| formula | symmetry | case | functional | remark | result |
|---|---|---|---|---|---|
| AlCuTi₂ | Pmmm | at p = 4 GPa | DFT-PBEsol | - | N(E) within ~0.2 eV of EF 0.848 states/eV per atom |
| MnTiW₂ | P4/nmm | biaxially strained by +1.2% in the (001) plane | LAK | - | N(E) within ~0.2 eV of EF 0.515 states/eV per atom; energy relative to the unstrained structure 6.110 meV atom⁻¹; mean biaxial stress (tension positive) 5.314 GPa |
| MoPd₈ | I4/mmm | biaxially strained by -0.75% in the (001) plane | r²SCAN+SOC | doubtful: the average over energy may be far from the value at the Fermi level itself, and can even change the other way | N(E) within ~0.2 eV of EF 0.776 states/eV per atom |
| HfPt₃ | Pm-3m | in the CrPt₃ lattice | rSCAN | - | N(E) within ~0.2 eV of EF 0.064 states/eV per atom |
| TaAs | P63/mmc | - | DFT-r2SCAN | - | N(E) within ~0.2 eV of EF 0.519 states/eV per atom; average Fermi velocity 4.914 10⁵ m/s |
| Lu₃O | P6₃22 | - | optPBE-vdW | - | N(E) within ~0.2 eV of EF 1.072 states/eV per atom |
| CoCuNi₄W₂ | P4/mmm | - | DFT-r2SCAN | - | N(E) within ~0.2 eV of EF 1.820 states/eV per atom |
| Sc3HfN4 | Cmmm | -3% uniaxial strain along [001], other dimensions held | DFT-r2SCAN | - | N(E) within ~0.2 eV of EF 0.134 states/eV per atom; energy relative to the unstrained structure 16.43 meV atom⁻¹; tension-positive uniaxial stress -15.53 GPa |
| AlCu₂Rh₂Ti₃ | Pmm2 | - | DFT-PBEsol | - | N(E) within ~0.2 eV of EF 0.882 states/eV per atom |
| Mn3Pt | P63/mmc | - | DFT-HSE06 | - | N(E) within ~0.2 eV of EF 0.355 states/eV per atom |
| In₂Pd₄Zr₃ | P-3m1 | - | DFT-PBEsol | - | N(E) within ~0.2 eV of EF 0.543 states/eV per atom |
| Al₃PtRu₂ | P4/mmm | - | mBEEF | - | N(E) within ~0.2 eV of EF 0.404 states/eV per atom |